DFT results

crystal	space group	case	functional	bulk modulus B [GPa]	expt.
Ruddlesden–Popper KLaTiO<sub>4</sub>	-	-	DFT-r2SCAN	103	-
TbPd2AgIn2	P-3m1	-	DFT-PBE	87	-
Re5Co3H	P3m1	-	DFT-r2SCAN	302	-
MAX-phase V<sub>2</sub>GaC	-	-	DFT-r2SCAN	189	-
Mg2Ga5	I4/mmm	-	DFT-PBE	52	-
Ti<sub>3</sub>Co<sub>2</sub>PdSb<sub>3</sub>	Imm2	-	DFT-r2SCAN	145	-
Ba<sub>5</sub>Nb<sub>2</sub>O<sub>9</sub>(O<sub>2</sub>)	C2	-	DFT-r2SCAN	75	-
L21 Cu<sub>2</sub>ZrIn	-	-	DFT-r2SCAN	130	-
SrAlGeF	P3m1	-	DFT-r2SCAN	59	-
InIrS	Pmn2<sub>1</sub>	-	DFT-r2SCAN	121	-
TlSbSe<sub>2</sub>	P2<sub>1</sub>/c	-	r2SCAN+rVV10	20	-
Ni<sub>6</sub>CuBe<sub>2</sub>	Immm	-	DFT-r2SCAN	201	-
Ti<sub>3</sub>ZnGa<sub>2</sub>Al<sub>4</sub>	Cmmm	-	DFT-r2SCAN	118	-
La<sub>3</sub>Ir<sub>4</sub>Si<sub>4</sub>	Immm	-	DFT-PBE	137	-
Gd2O2(SO4)	C2/c	-	DFT-r2SCAN	128	-
HgTe	Pm-3n	-	r2SCAN+rVV10	32	HgTe (F-43m): bulk modulus 47.59 GPa
Rb<sub>2</sub>TlBiS<sub>3</sub>	P-1	-	r2SCAN+rVV10	19	-
YTh2Mg3	P-3m1	-	DFT-r2SCAN	50	-
ScNiP	P-6m2	-	DFT-r2SCAN	144	-
ReNiP	Pnma	-	DFT-r2SCAN	265	-
wolframite-type gallium niobate	-	-	DFT-r2SCAN	214	-
InGa<sub>3</sub>O<sub>3</sub>N<sub>2</sub>	P6<sub>3</sub>mc	-	DFT-r2SCAN	192	-
Lu<sub>2</sub>MgSe<sub>4</sub>	I-4m2	-	r2SCAN+rVV10	65	-
LiScZnP<sub>2</sub>	P3m1	-	DFT-r2SCAN	84	-
Ni2CuIn4Ga	R-3m	no spin	DFT-r2SCAN	99	-
Li4EuNbN4	P2/m	-	DFT-r2SCAN	114	-
sulvanite (Cu<sub>3</sub>VS<sub>4</sub>)	-	-	DFT-PBE	42	-
Be<sub>2</sub>As<sub>2</sub>O<sub>7</sub>	Cm	-	r2SCAN+rVV10	107	-
TiCrBe2	P4/mmm	-	DFT-r2SCAN	115	-
MoNiPt	Imm2	-	DFT-r2SCAN	277	-
RbLuTa<sub>2</sub>O<sub>7</sub>	R3	-	DFT-r2SCAN	19	-
LaPtAu	Imm2	-	r2SCAN+rVV10	91	-